compound	symmetry	case	theory	remark	result	measured
Sc5Pt4Sn	P4/mmm	Hf substituting for Sc (site 3 of 3), 1 in 20	r²SCAN+SOC	-	density of states N(E) averaged over approximately EF ± 0.4 eV 0.605 states/eV per atom	-
TaNb12Sb3	Pmmm	neutral Nb vacancy (site 1 of 5), 32-atom cell	GGA-PBEsol	-	density of states N(E) averaged over approximately EF ± 0.4 eV 0.837 states/eV per atom	-
L12 PtNi3	Pm-3m	(111) surface plane, 8.3-Å-thick slab	DFT-LDA	doubtful	magnetic moment per atom 0.56 Bohr magnetons per atom	-
Sc3GaO6	Cmc21	Al atom occupying a Ga lattice site, substituted fraction x = 1/4	HSE	-	calculated widest gap in the density of states around EF 5.871 eV; calculated ε(lowest unoccupied) − ε(highest occupied) 5.871 eV	-
In6GaTe4Se3	Cm	-	HSE	-	density of states N(E) averaged over approximately EF ± 0.4 eV 0.335 states/eV per atom	-
ZrTiNb2N4	P3m1	P atom occupying a N lattice site (next to 3 Nb and 3 Ti), substituted fraction x = 1/16	GGA-PBEsol	-	density of states N(E) averaged over approximately EF ± 0.4 eV 0.346 states/eV per atom	-
Sr3Au2	R-3	In atom occupying an Au lattice site, substituted fraction x = 1/12	r²SCAN	-	density of states N(E) averaged over approximately EF ± 0.4 eV 0.701 states/eV per atom	-
YAg5	F-43m	neutral Ag-on-Y antisite defect, 24-atom host supercell, Ag-rich regime	DFT-LDA	doubtful: it includes the strain energy of another functional's geometry	E_f 1.74 eV	-
V2Ru3Ir3	P-6m2	neutral vacancy on the Ru sublattice, 24-atom cell, chemical potentials of the pure elements	PET-OMAD-S (machine-learned potential)	-	E_f 2.47 eV	-
Sc6AgTe2	P-62m	(10-10) surface, 13.5 Å film	GGA-PBEsol	-	density of states N(E) averaged over approximately EF ± 0.2 eV 1.302 states/eV per atom	-
Fe7Co	R-3m	neutral Fe vacancy (site 4 of 4), 32-atom cell, Co-rich	r²SCAN+rVV10	-	E_f 2.11 eV	-
ZnInAl10	C2/m	-	HSE	-	calculated bandgap 0.00 eV	-
Ag8Cu	-	(001) surface slab, approx. thickness: 11 Å, orientation: {311} (parent cubic basis), substitution: Au for outermost Ag	r²SCAN	-	density of states N(E) averaged over approximately EF ± 0.2 eV 0.260 states/eV per atom	-
gallium arsenide (GaAs)	P42/mnm	-	GGA-PBEsol	-	hole eff. mass (directional harmonic avg.) 0.088 m0	GaAs (phase not stated): hole mass = 0.082 m_e (4 K)
AuI	C2/m	sheet, 4 layers	HSE06+D3(BJ)	-	average electron effective mass 0.96 m0	-
NbMoN2	Pmma	neutral vacancy on the Mo sublattice, 32-atom cell, chemical potentials of the pure elements	GGA-PBEsol	-	E_f 1.71 eV	-
K2NaI3	Immm	(100) surface plane, 9.5-Å-thick slab	r²SCAN	-	EA 1.62 eV	-
Co25Pb2	R-3m	far pair	r²SCAN	-	minimum distance between the two lead atoms 4.430 Å	-
Ta2W	P-3m1	(0001) surface plane, 8.5-Å-thick slab	HSE	doubtful: it includes the strain energy of another functional's geometry	E_surf 3.11 J m⁻²	-
Zr12Ir2Te3Se	P-6	-	PET-OMat-S (machine-learned potential)	-	ΔHf -0.69 eV per atom	-
WAg	Cmme	-	r²SCAN+SOC	-	volume per atom 16.5 Å³/atom	-
Pt3Pd7	P-1	Cu substituting for Pd (site 1 of 4), 1 in 21	PET-OMat-S (machine-learned potential)	-	substitutional energy -0.22 eV	-
D019 Ti3In	P63/mmc	-	r²SCAN	-	density of states N(E) averaged over approximately EF ± 0.2 eV 0.822 states/eV per atom	-
Sc2Co2Si	C2/m	neutral vacancy on the Co sublattice, calculated in a cell of 35 atoms	AM05	-	density of states N(E) averaged over approximately EF ± 0.4 eV 0.962 states/eV per atom	-